First-principles data

crystal  symmetry  case  theory  ionization energy [eV]
monoclinic Cr$_3$NaO$_8$  C2/m  (10$\bar{1}$) surface plane, terminated by 2 O, with 2 O and Cr beneath, from the bulk band edges  r2SCAN+U  7.52